At the r2SCAN+D3(BJ) level, rhombohedral Au2SrSnCl6 (R-3) shows a mean electronic relative permittivity of 3.902 and a long-wavelength refractive index (mean over directions) of 1.976.
At the DFT (PBEsol) level, Ga3AlBP5 (Imm2) (on the lattice of Ga3AlBAs5) shows a computed band gap of 0.81 eV.
According to HSE06 hybrid DFT, tetragonal CaYSb (P4/nmm) (keeping the CaScSb lattice) has a density of states within about 0.2 eV of the Fermi level of 0.218 states/eV per atom.
At the DFT (PBEsol) level, orthorhombic Li3Sc3Ag3Al2Ga (Imm2) (remark: doubtful: the gap is so narrow that the bands may be crossed or inverted) shows a computed band gap of 0.02 eV.
According to r2SCAN meta-GGA, rhombohedral CuHfAs2 (R-3m) has a lowest optical phonon at the zone centre (negative if imaginary) of 14.60 cm⁻¹.
According to HSE06 hybrid DFT, CrIr3 (Pm-3m) (remark: doubtful: it includes the strain energy of another functional's geometry) has a formation energy of -0.21 eV/atom.
According to HSE06 hybrid DFT, Mg5ZnO6 (P-3m1) (+1.5% biaxial strain in the (0001) plane) has a computed band gap of 5.22 eV.
According to DFT (PBEsol), rhombohedral PbSnS2 (R-3m) has a volume of 24.7 Å³/atom.
According to HSE06 hybrid DFT, trigonal TiTaCN (P31m) has a computed band gap of 0.00 eV.
At the DFT (PBEsol) level, MgCN2 (R-3m) (-3% uniaxial strain along [11-20]) shows a computed band gap of 3.43 eV.
At the r2SCAN+rVV10 level, trigonal Mg5ZnTe6 (P-31m) (ε_[0001] = +2%, uniaxial) shows an energy relative to the unstrained cell of 2.827 meV/atom and a uniaxial stress, positive in tension of 1.776 GPa.
When unstrained CrB (orthorhombic, Bf type, Cmcm) is measured, the band gap is 0 eV (metallic, no gap). According to rev-vdW-DF2, orthorhombic CrB (applied [100]–[010] shear of +2.4%) has a computed band gap of 0.00 eV.
According to r2SCAN meta-GGA, ScAsO3 (R3m) has a density of 3.837 g/cm³, a mean distance to the nearest neighbour of 1.850 Å, a lattice constant a of 5.748 Å, a lattice constant c of 7.619 Å and a mean distance from the Sc site to its 6 nearest neighbours of 2.141 Å.
According to r2SCAN meta-GGA, monoclinic CsRbOsO2F4 (Cm) (biaxially strained by +1.5% in the (001) plane) (remark: without LO-TO splitting) has a highest zone-center phonon of 950 cm-1.
According to HISS, orthorhombic InGaNSb (Pmn21) has a computed band gap of 0.00 eV.
According to r2SCAN+D3(BJ), trigonal Pt3Se4Te2 (P3m1) (ε_[11-20] = -0.8%, uniaxial) has a density of states within about 0.2 eV of the Fermi level of 0.275 states/eV per atom, an energy relative to the unstrained cell of 0.521 meV/atom and a uniaxial stress, positive in tension of -0.980 GPa.